DFT results

Crystal  Symmetry  Case  Method  Remark  γ_surf [J m⁻²]
Mn2Co3Al  P-3m1  (01-11) surface  DFT-r2SCAN  -  2.19
ZrCl4 (zirconium(IV) chloride)  #13  (021) surface  r²SCAN+rVV10  -  0.19
Bi1 Mg3 Rh3(10-10) surface  #166  -  DFT-r2SCAN  -  1.34
Al2 Nb1 Ti3(0001) surface  #164  -  DFT-r2SCAN  -  2.03
SnWO4 (stannous tungstate)  #52  (010) surface  DFT-r2SCAN  may be polar  1.81
H9 Ni2 Sr3(110) surface  #139  -  DFT-r2SCAN  -  0.65
ilmenite-type CuVO3(20-25) surface  #148  -  DFT-r2SCAN  -  0.61
Zr2Si (dizirconium silicide)  #140  (112) surface  DFT-r2SCAN  -  2.15
beta-silver gallium oxide(210) surface  -  -  DFT-r2SCAN  -  1.02
alpha-zinc pyrovanadate(11-1) surface  -  -  DFT-r2SCAN  -  0.55
Hf3 La1 N4(01-18) surface  #166  -  DFT-r2SCAN  -  1.41
Ag2 Ca1 Cd9(001) surface  #141  -  DFT-r2SCAN  -  0.77
beta-TiCu3(001) surface  -  -  DFT-r2SCAN  -  1.93
Ba1 Gd1 Ge2 Zn2(0001) surface  #194  -  DFT-r2SCAN  -  0.90
Ge1 Si1 Th3(210) surface  #65  -  DFT-r2SCAN  -  1.39
Ba1 I3 Rb1(10-14) surface  #148  -  DFT-r2SCAN  -  0.13